1. ordered Ge$_{0.2}$Si$_{0.8}$C (Cm), neutral C vacancy (site 3 of 5), 30-atom cell, from the pure elements: PET-OMat-S (machine-learned potential) E$_{f}$ 3.3 eV
2. Cd2SeSO8 (Pm), neutral Cd vacancy (site 2 of 2), 24-atom cell, from the pure elements: DFT-r2SCAN (remark: doubtful: it includes the strain energy of another functional's geometry) E$_{f}$ 6.7 eV
3. platinum (Fm-3m), neutral N interstitial defect, 27-atom cell, from the pure elements: DFT-r2SCAN (remark: doubtful: it includes the strain energy of another functional's geometry) E$_{f}$ 2.8 eV
4. ZrSi2 (Cmcm), neutral Si vacancy (next to 2 Si and 6 Zr), 30-atom cell, Si-rich: DFT-PBEsol E$_{f}$ 1.4 eV
5. GaNb$_{4}$Se$_{8}$ (F-43m), neutral interstitial Ga, 26-atom cell, from the pure elements: WC (remark: doubtful: it includes the strain energy of another functional's geometry) E$_{f}$ 1.1 eV
6. 1T-titanium diselenide, neutral Li interstitial defect, 27-atom cell, Ti-rich: PBE+D3(BJ) E$_{f}$ -1.7 eV
7. ordered Mg$_{0.5}$Zn$_{0.5}$O (R3m), neutral O vacancy (next to 3 Mg and 1 Zn), 28-atom cell, from the pure elements: MACE-MPA-0+D3(BJ) (machine-learned potential) E$_{f}$ 6.0 eV
8. Al$_{2}$GaN$_{3}$ (Cm), neutral antisite Al on the Ga sublattice (site 1 of 2), 36-atom cell, from the pure elements: DFT-PBE E$_{f}$ -1.9 eV
9. AlAs (Cmc21), neutral As vacancy, under -1% of biaxial strain in the (10-10) plane, 32-atom cell, Al-rich: DFT-PBEsol E$_{f}$ 2.9 eV
10. Mg4ZnO5 (R-3m), neutral O vacancy (site 3 of 3), 40-atom cell, from the pure elements: SevenNet-0 (machine-learned potential) E$_{f}$ 7.2 eV
11. Mo$_{2}$Se$_{8}$VW (P-6m2), neutral Mo vacancy, 36-atom cell, from the pure elements: MACE-MPA-0 (machine-learned potential) (remark: doubtful: it includes the strain energy of another functional's geometry) E$_{f}$ 3.5 eV
12. AlAs$_{2}$B (I2$_{1}$2$_{1}$2$_{1}$), neutral As vacancy (site 3 of 3), 32-atom cell, from the pure elements: PBEsol+D3 (remark: doubtful: it includes the strain energy of another functional's geometry) E$_{f}$ 3.1 eV
13. rock-salt SrO (Fm-3m), neutral O vacancy, 32-atom cell, Sr-rich: PET-OMat-S (machine-learned potential) E$_{f}$ 0.9 eV
14. ordered Cd$_{0.5}$Zn$_{0.5}$O (P3m1), neutral O vacancy (next to 3 Cd and 1 Zn), 36-atom cell, from the pure elements: AM05 (remark: doubtful: it includes the strain energy of another functional's geometry) E$_{f}$ 2.0 eV
15. ordered In$_{0.5}$Al$_{0.5}$N (I-42d), neutral N vacancy, 32-atom cell, from the pure elements: PET-OMat-S (machine-learned potential) E$_{f}$ 2.4 eV
16. tin nitride (P31c), neutral Sn vacancy (site 1 of 2), 28-atom cell, N-rich: PET-OMat-S (machine-learned potential) E$_{f}$ 8.6 eV